First-principles data

formula & theory & interatomic distance from zirconium to the arsenic atom of the leaving ligand in the reactant [Å] & overall Wiberg-Mayer bond order between the leaving ligand and the rest of the complex & k_rel (relaxed force constant) of the bond undergoing dissociation [N/m] & net charge on the dissociating ligand in the undissociated reactant from Bader analysis [e] & electronic dissociation energy to unrelaxed fragments [kJ mol⁻¹] \\
\hline
gas-phase reaction ZrF4(AsH3) → ZrF4 + AsH3 & PBE0-D3(BJ) & 3.117 & 0.24 & 25 & 0.08 & 47 \\